Computed values

According to r2SCAN+D3(BJ), a P dopant on a S site (PS) (site 1 of 5) in Cs₂Ba₃Cu₂Sb₂S₁₀ (space group P1̄) (substituted fraction x = 1/20) has a total spin moment ms of the cell of 1 μ_B and a maximum site-projected spin moment of 0.222 μ_B.
According to PET-MAD-S 1.6 (machine-learned potential), a MoPd₅(010) slab (space group Cmmm) (t_film = 17.4 Å) has a surface energy per unit area of 1.48 J m-2.
At the HSE06 level, a Ge dopant on an In site (GeIn) in rocksalt indium monoarsenide (substituted fraction x = 1/16) (remark: doubtful) shows an energy of substitution of 0.53 eV.
According to r2SCAN, a Hg dopant on a Ga site (HgGa) in TiCoPdGa (space group F4̄3m) (substituted fraction x = 1/8) (remark: doubtful: it includes the strain energy of another functional's geometry) has an energy of substitution of 1.44 eV.
At the PET-OMat-S (machine-learned potential) level, Ti₂NbC₂N (space group I4mm) shows a C44 of 141.9 GPa, a Poisson's ratio (Voigt–Reuss–Hill average) of 0.242, a longitudinal sound velocity vl (polycrystalline) of 9.029 km/s, a vt (polycrystal) of 5.267 km/s and a θD^el of 794.5 K.
At the PBEsol level, a Cd dopant on a Cu site (CdCu) (site 1 of 2) in Ti₈MnCu₃ (space group P4/mmm) (substituted fraction x = 1/12) shows an energy of substitution of 0.54 eV.
According to vdW-DF3-opt2, a neutral vacancy on the Os sublattice (VOs) in CsCl-type osmium monosilicide (Si-rich limit, 32-atom supercell) has a defect formation enthalpy ΔHf of 1.13 eV.
At the PBEsol level, a neutral vacancy on the O sublattice (VO) (5-fold site) in Na₄UO₅ (space group I4/m) (supercell of 40 atoms) shows a total spin moment ms of the cell of 2 μ_B.
According to rSCAN, orthorhombic beryllium silicon nitride (space group Pna2₁) has a calculated largest energy gap near the Fermi level of 5.813 eV and a calculated HOMO-LUMO gap of 5.813 eV.
According to r2SCAN, Ba2Au2Sn (space group C2/m) has a unit-cell edge length a of 8.136 angstrom, a b-axis lattice constant of 9.611 angstrom, a unit-cell edge length c of 4.854 angstrom, a ρ of 8.582 g/cm³, an avg. NN distance rNN of 3.111 angstrom and an average distance d_avg from Ba to the 15 nearest atoms of 3.745 angstrom.
According to r2SCAN, the (110) surface of Mg3ZrPt2 (space group Pmc21) (3.7 Å film) has a calculated electronic band gap of 0.00 eV.
At the r2SCAN+SOC level, Y substituting for Sr (17-fold site) in Sr3Mg3In8 (space group Immm) (16.7% Y) shows an electronic density of states near the Fermi level (within about 0.4 eV) of 0.343 states/eV per atom.
At the PBEsol level, La2CoSi (space group R3m) shows a C44 of 3.46 GPa.
According to HSE06, TiNbAl3Pt3 (space group Pmm2) has a bulk modulus B0 of 174 GPa.
According to HSE06, a neutral Hg self-interstitial (Hgᵢ) in CdHg₄Zn₃Te₈ (space group Cmm2) (supercell of 32 atoms) has a calculated HOMO-LUMO gap of 0.000 eV.
At the HSE06 level, a Si dopant on a P site (SiP) in Ga₄NPAs₂ (space group Pmm2) (substituted fraction x = 1/4) shows an electronic density of states near the Fermi level (within about 0.4 eV) of 0.122 states/eV per atom.